Formula & Space group & Case & Theory & Result & expt. \\
\hline
ordered In0.5Ga0.5N & P3m1, No. 156 & substitutional iron impurity at the gallium site (FeGa) (site 2 of 3), substitution level 1/9 & GGA-PBE & lattice parameter along the a axis 3.401 angstrom; cell parameter along the c axis 16.67 angstrom; average bond length at the dopant site (4 nearest neighbors) 2.025 angstrom; relative change in mean atomic volume 0.113 % & - \\
zinc-blende scandium mononitride & - & substitutional magnesium impurity at the scandium site (MgSc), x_Mg = 3.7% & GGA-PBEsol & lattice parameter along the a axis 4.837 angstrom; average bond length at the dopant site (4 nearest neighbors) 2.136 angstrom; relative change in mean atomic volume -0.130 % & - \\
ordered SnS0.5Se1.5 & P-3m1, No. 164 & substitutional niobium impurity at the tin site (NbSn) (next to 6 Se), x_Nb = 8.33% & r²SCAN+D3(BJ) & lattice parameter along the a axis 3.784 angstrom; cell parameter along the c axis 24.50 angstrom; average bond length at the dopant site (6 nearest neighbors) 2.609 angstrom; relative change in mean atomic volume -0.424 % & - \\
S8Sn3Ti & R-3m, No. 166 & substitutional phosphorus impurity at the sulfur site (PS) (next to 2 Sn and 1 Ti), substitution level 1/16 & r2SCAN meta-GGA & lattice parameter along the a axis 7.382 angstrom; cell parameter along the c axis 17.66 angstrom; average bond length at the dopant site (3 nearest neighbors) 2.585 angstrom; relative change in mean atomic volume 1.706 % & - \\
InAlAsBi & Pmm2 & - & GGA-PBEsol & lattice parameter along the a axis 4.336 angstrom; lattice parameter b 4.410 angstrom; cell parameter along the c axis 6.235 angstrom; D_calc 5.929 g/cm3; mean NN distance 2.611 angstrom; average distance between As and its 4 nearest neighbours 2.600 angstrom & - \\
Cd2Hg3SeTe4 & Imm2, No. 44 & - & GGA-PBEsol & lattice parameter along the a axis 4.563 angstrom; lattice parameter b 22.76 angstrom; cell parameter along the c axis 6.411 angstrom; D_calc 7.064 g/cm3; mean NN distance 2.754 angstrom; shortest interatomic distance 2.672 angstrom & - \\
AlB2-type manganese diboride & - & - & r2SCAN meta-GGA & lattice parameter along the a axis 3.008 angstrom; cell parameter along the c axis 3.024 angstrom & a = 3.009, c = 3.037 Å (hexagonal) \\
ordered Zr0.5Ti0.5O2 & I-4m2, No. 119 & - & GGA-PBEsol & lattice parameter along the a axis 3.884 angstrom; cell parameter along the c axis 10.13 angstrom; D_calc 4.412 g/cm3; mean NN distance 1.978 angstrom; shortest interatomic distance 1.963 angstrom & Zr0.5Ti0.5O2 (orthorhombic, Pbcn): density = 5.15 g/cm³ (theoretical density from unit cell) \\